Simulation summary

## Mg4Ag5Sn [P4/mmm, #123]
r2SCAN results
electric field gradient V_zz at Sn: -6.23 ×10²¹ V/m²
(V_xx − V_yy)/V_zz at the Sn site: 0.00

## Ba2CrTaO6 [Fm-3m, #225]
r2SCAN+U results
electric field gradient V_zz at Ba: -0.01 ×10²¹ V/m²
(V_xx − V_yy)/V_zz at the Ba site: 0.00
unsigned quadrupole coupling constant (QCC) of Ba: 0.059 MHz
highest ν_NQR(Ba): 0.029 MHz
electric field gradient V_zz at Cr: 0.029 ×10²¹ V/m²
(V_xx − V_yy)/V_zz at the Cr site: 0.00

## MgSnSi4O10 [P4/ncc, #130]
r2SCAN results
electric field gradient V_zz at Mg: 0.56 ×10²¹ V/m²
(V_xx − V_yy)/V_zz at the Mg site: 0.00
unsigned quadrupole coupling constant (QCC) of Mg: 2.71 MHz
highest ν_NQR(Mg): 0.813 MHz
electric field gradient V_zz at Sn: 4.61 ×10²¹ V/m²
(V_xx − V_yy)/V_zz at the Sn site: 0.00

## AgCuO2 [P63/mmc, #194]
r2SCAN+U results
electric field gradient V_zz at Ag: -17.7 ×10²¹ V/m²
(V_xx − V_yy)/V_zz at the Ag site: 0.00
electric field gradient V_zz at Cu: 0.56 ×10²¹ V/m²
(V_xx − V_yy)/V_zz at the Cu site: 0.00
unsigned quadrupole coupling constant (QCC) of Cu: 2.99 MHz
highest ν_NQR(Cu): 1.49 MHz

## Cs2SbI5 [I4mm, #107]
r2SCAN+rVV10 results
electric field gradient V_zz at Cs: 1.83 ×10²¹ V/m²
(V_xx − V_yy)/V_zz at the Cs site: 0.54
unsigned quadrupole coupling constant (QCC) of Cs: 0.152 MHz
highest ν_NQR(Cs): 0.031 MHz
electric field gradient V_zz at Sb: -10.3 ×10²¹ V/m²
(V_xx − V_yy)/V_zz at the Sb site: 0.00

## BaMgAlSn2 [I-4m2, #119]
r2SCAN results
electric field gradient V_zz at Ba: 3.98 ×10²¹ V/m²
(V_xx − V_yy)/V_zz at the Ba site: 0.00
unsigned quadrupole coupling constant (QCC) of Ba: 22.7 MHz
highest ν_NQR(Ba): 11.3 MHz
electric field gradient V_zz at Mg: -0.36 ×10²¹ V/m²
(V_xx − V_yy)/V_zz at the Mg site: 0.00

## RbCaBrCl2 [P4mm, #99]
r2SCAN+rVV10 results
electric field gradient V_zz at Rb: 0.69 ×10²¹ V/m²
(V_xx − V_yy)/V_zz at the Rb site: 0.00
unsigned quadrupole coupling constant (QCC) of Rb: 2.24 MHz
highest ν_NQR(Rb): 1.12 MHz
electric field gradient V_zz at Ca: 1.40 ×10²¹ V/m²
(V_xx − V_yy)/V_zz at the Ca site: 0.00

## C4H10N10O8P2Zn3 [C2/c, #15]
r2SCAN+rVV10 results
electric field gradient V_zz at P: -1.16 ×10²¹ V/m²
(V_xx − V_yy)/V_zz at the P site: 0.56

## C14H16MnN2O6 [P21/c]
r2SCAN+rVV10 results
electric field gradient V_zz at N: -7.90 ×10²¹ V/m²
(V_xx − V_yy)/V_zz at the N site: 0.23
unsigned quadrupole coupling constant (QCC) of N: 3.90 MHz
highest ν_NQR(N): 3.15 MHz
electric field gradient V_zz at Mn: -2.06 ×10²¹ V/m²
(V_xx − V_yy)/V_zz at the Mn site: 0.36

## Ba3Sb2O7 [I4/mmm]
r2SCAN results
electric field gradient V_zz at Sb: -7.10 ×10²¹ V/m²
(V_xx − V_yy)/V_zz at the Sb site: 0.00
unsigned quadrupole coupling constant (QCC) of Sb: 93.3 MHz
highest ν_NQR(Sb): 28.0 MHz

## HgInF [P4/nmm]
r2SCAN results
electric field gradient V_zz at In: -5.87 ×10²¹ V/m²
(V_xx − V_yy)/V_zz at the In site: 0.00
unsigned quadrupole coupling constant (QCC) of In: 110 MHz
highest ν_NQR(In): 18.3 MHz
electric field gradient V_zz at F: 0.80 ×10²¹ V/m²
(V_xx − V_yy)/V_zz at the F site: 0.00

## V2MoTe6 [C2/m, #12]
r2SCAN+rVV10 results
electric field gradient V_zz at V: -2.42 ×10²¹ V/m²
(V_xx − V_yy)/V_zz at the V site: 0.72
unsigned quadrupole coupling constant (QCC) of V: 3.05 MHz
highest ν_NQR(V): 0.617 MHz
electric field gradient V_zz at Mo: 6.03 ×10²¹ V/m²
(V_xx − V_yy)/V_zz at the Mo site: 0.95